{"formula": "rhombohedral ZnHgSSe (11-20) surface", "sg": "R3m", "case": "film thickness 6.0 Å", "xc": "GGA-PBEsol", "electron affinity [eV]": 4.30}
{"formula": "Cs2CrF6", "case": "(110) film, about 13 Å thick, with H for the outermost F", "xc": "HSE", "electron affinity [eV]": 6.04}
{"formula": "monoclinic HfCu2Se3", "sg": "P21/m", "case": "nanosheet, thickness 1 layer", "xc": "HLE17", "electron affinity [eV]": 5.62}
{"formula": "monoclinic MoO2Cl2", "sg": "Cc", "case": "nanosheet, layer count 2", "xc": "HISS", "electron affinity [eV]": 5.86}
{"formula": "Ga3NPAs", "sg": "Imm2", "case": "(010) surface, 3.7 Å film", "xc": "HSEsol", "electron affinity [eV]": 3.83}
{"formula": "Sn3As2S6", "sg": "P-3", "case": "(10-11) surface, 8.8 Å film", "xc": "GGA-PBEsol", "electron affinity [eV]": 3.76}
{"formula": "tetragonal GaTlSe2 (100) surface", "sg": "I4/mcm", "case": "film thickness 8.0 Å", "xc": "WC", "electron affinity [eV]": 4.87}
{"formula": "TbSeO3Cl", "sg": "Pnma", "case": "(010) surface, 3.5 Å film", "xc": "HSE", "electron affinity [eV]": 1.96}
{"formula": "orthorhombic Ca2CdAsBi (010) surface", "sg": "Cmc21", "case": "film thickness 8.1 Å", "xc": "r²SCAN", "electron affinity [eV]": 2.19}
{"formula": "ReMoTaS6", "case": "neutral sulfur vacancy defect (next to 1 Re and 2 Ta) in a sheet, 27-atom supercell", "xc": "HSEsol", "electron affinity [eV]": 4.64}
{"formula": "orthorhombic Ga5PSb4 (100) surface", "sg": "Imm2", "case": "film thickness 8.5 Å", "xc": "GGA-PBEsol", "electron affinity [eV]": 4.01}
{"formula": "rhombohedral BiCa2Sb (11-20) surface", "sg": "R3m", "case": "film thickness 7.3 Å", "xc": "r²SCAN", "electron affinity [eV]": 3.77}